When trigonal In$_{6}$P$_{3}$AsSb$_{2}$ (space group No. 156) (uniaxially strained by -0.5% along [1$\bar{1}$00]) is calculated with PBEsol, the lowest optical phonon at the zone centre (negative if imaginary) is 24.30 cm⁻¹. We ran PBEsol on rhombohedral YRbS$_{2}$ (space group No. 166) (at 1 GPa) and found that its lowest optical phonon at the zone centre (negative if imaginary) is 82.31 cm⁻¹, its mean lattice thermal conductivity at 300 K is 4.784 W/(m K), its lattice thermal conductivity across the c axis at 300 K is 5.344 W/(m K), its lattice thermal conductivity along the c axis at 300 K is 3.663 W/(m K) and its mean lattice thermal conductivity at 300 K with a single isotope of each element is 4.837 W/(m K). We ran LDA on C3S2 (space group Cmce) (at 1 GPa) and found that its lowest optical phonon at the zone centre (negative if imaginary) is 42.15 cm⁻¹. We ran PBEsol on rhombohedral InAl$_{4}$CuO$_{8}$ (space group No. 160) (using the CuAl$_{4}$GaO$_{8}$ cell parameters) and found that its lowest optical phonon at the zone centre (negative if imaginary) is 89.92 cm⁻¹.